At the PBEsol level, the (110) surface of C1b NiMnSb (8.2 Å thick film) shows a mean NN distance of 2.460 angstrom, a slab thickness between the outermost nuclei of 6.388 angstrom and a separation of the closest pair of atoms of 2.367 angstrom. According to PBE, the (100) surface of TaNiAl2 (I-4m2, no. 119) (5.7 Å thick film) has a mean NN distance of 2.613 angstrom, a slab thickness between the outermost nuclei of 4.011 angstrom and a separation of the closest pair of atoms of 2.558 angstrom.